Calculated properties

| formula | system | method | remark | thermodynamic transition level ε(0/-1) referenced to the valence band maximum of monoclinic HfO2 [eV] | thermodynamic transition level ε(-1/-2) referenced to the valence band maximum of monoclinic HfO2 [eV] | thermodynamic transition level ε(-2/-3) referenced to the valence band maximum of monoclinic HfO2 [eV] |
|---|---|---|---|---|---|---|
| O vacancy with 2 La in place of 2 Hf beside it near the interface of monoclinic HfO2(001) on amorphous SiO2 | 0.7 Å into the monoclinic HfO2 from interface 1 | TASK | one site in one model; the same calculation in HSE06 missed its lab check | 4.85 | 5.37 | 5.43 |